Simulation summary

Within PBE+D3, an ultrathin sheet of Sb2SeTe2 (-3% in-plane biaxial strain) (remark: doubtful) is found to have an IP of 5.20 eV.
TiSi in Pm-3m was studied in r2SCAN, where its volume per atom equals 14.9 Å³ per atom.
LaAgTa2O7 in #119 (uniaxial [110] strain of -2%) was studied in HSEsol, where its calculated minimum direct band gap equals 2.680 eV.
Within HSEsol, an ultrathin sheet of Sb2Te2S is found to have an EA of 4.34 eV.
KLiSb2F12 in #166 was studied in PET-MAD-S 1.6+D3(BJ) (machine-learned potential), where its E_f equals -2.74 eV/atom.
HfZrTa2Te8 in #10 was studied in PBE+D3(BJ), where its volume per atom equals 26.7 Å³ per atom.
W2TaN3 in Immm was studied in PBE, where its electronic density of states near the Fermi level (within about 0.4 eV) equals 0.463 states/eV per atom.
Within r²SCANh, Pb2HfTiO6 in #25 (remark: doubtful: the step to a band edge, which was taken from another method's bands, may not hold here) is found to have a calculated band-gap energy of 3.49 eV.